compound & symmetry & theory & result \\
\hline
HfTi3C4 & P4/mmm & DFT-r2SCAN & volume 10.8 Å³ per atom \\
dinickel boride & I4/mcm, no. 140 & PET-OMAD-S (machine-learned potential) & elastic constant C44 89.02 GPa; Poisson's ratio (Hill average) 0.328; longitudinal speed of sound in a polycrystal 6.937 km/s; transverse speed of sound in a polycrystal 3.509 km/s; elastic Debye temperature 574.0 K \\